Computed values

formula  case  functional  remark  In 3d chemical shift in binding energy, referenced to the average of all In sites in the defect-free film [eV]
low-density non-crystalline InGaZnO4 (mass density 4.75 g/cm³)  In atom (with a share of the trapped electrons; neighbours O at 2.13, 2.15, 2.25 and 2.33 Å; nearest metal In at 2.96 Å; 1.65 Å from the defect) at an O vacancy (charge 0; the missing O was bonded to 3 In; nearest metals In at 1.7 Å, In at 1.9 Å, In at 2.0 Å, Zn at 3.1 Å and Zn at 3.4 Å)  HSE06 ΔSCF on r²SCAN geometries  not checked against measurements; a learned potential made the glass  -0.64